DFT results

At the HSE level, the point defect Ti_{Fe} in tetragonal FeBe₁₂ (space group I4/mmm) (1 in every 4 substituted) (remark: doubtful) shows a substitution energy of -5.71 eV. At the optB86b-vdW level, the point defect B_{O} (next to 1 Mg and 3 Nb) in trigonal Nb₆Mg₃O₁₁ (space group P-3m1) (1 in every 22 substituted) (remark: doubtful: it includes the strain energy of another functional's geometry) shows a substitution energy of 6.95 eV. At the GGA-PBEsol level, the point defect Ca_{Ba} in cubic Y₂BaO₄ (space group Fd-3m) (1 in every 8 substituted) shows a substitution energy of -0.42 eV. At the MACE-MPA-0+D3(BJ) (machine-learned potential) level, the point defect Hf_{Nb} in cubic InCuRhNb (space group F-43m) (1 in every 8 substituted) shows a substitution energy of -1.16 eV. According to OFR2, Sn substituting for Bi in Zr6FeBi2 (space group P31m) (1 in 6) (remark: doubtful: it includes the strain energy of another functional's geometry) has a substitution energy of -0.20 eV. At the LDA level, the point defect Al_{Ga} (site 2 of 3) in orthorhombic Ga₄PdPt₃Y₂ (space group C222) (1 in every 12 substituted) (remark: doubtful: it includes the strain energy of another functional's geometry) shows a substitution energy of -0.45 eV. According to r²SCAN+D3(BJ), the point defect Cl_{S} (site 4 of 4) in trigonal MoW₃S₄Se₂Te₂ (space group P3m1) (1 in every 16 substituted) has a substitution energy of 1.46 eV. According to HSE, Cr substituting for Mo in V2MoAl (space group P42/mmc) (1 in 8) has a substitution energy of 1.33 eV. At the r²SCAN+rVV10 level, the point defect I_{Te} (5-fold site) in orthorhombic PtNa₂Te₂ (space group Cmc2₁) (1 in every 12 substituted) (remark: doubtful: it includes the strain energy of another functional's geometry) shows a substitution energy of 0.48 eV. According to rVV10, the point defect Te_{Se} (site 1 of 2) in rhombohedral Pd₃Se₄ (space group R-3m) (1 in every 16 substituted) has a substitution energy of -0.01 eV. According to GGA-PBEsol, the point defect Cd_{Ga} (2-fold site) in hexagonal Ga₉Ni₂Sr (space group P6/mmm) (1 in every 18 substituted) (remark: doubtful: the cell's symmetry or starting geometry may have kept it from a lower structure) has a substitution energy of 0.62 eV. At the GGA-PBEsol level, the point defect Cu_{Sn} in orthorhombic Sn₂Pb₆S₇Se (space group Pmmm) (1 in every 4 substituted) (remark: doubtful: it includes the strain energy of another functional's geometry) shows a substitution energy of 1.89 eV. At the PET-OMAD-S (machine-learned potential) level, the point defect Cu_{Pt} in tetragonal AgPt₂Zr (space group I4/mmm) (1 in every 16 substituted) shows a substitution energy of 1.39 eV. According to LDA, As substituting for Te (next to 5 Pb and 1 Sn) in Pb3Sn2HgTe6 (space group Pm) (1 in 12) (remark: doubtful: it includes the strain energy of another functional's geometry) has a substitution energy of 0.80 eV. According to MACE-MPA-0 (machine-learned potential), the point defect Bi_{Ca} in orthorhombic Ti₂CaO₄ (space group Cmcm) (1 in every 6 substituted) has a substitution energy of 6.07 eV. According to PET-OMat-S+D3(BJ) (machine-learned potential), C substituting for N (site 2 of 4) in Ga5Al3N4P4 (space group R3m) (1 in 12) has a substitution energy of 2.52 eV.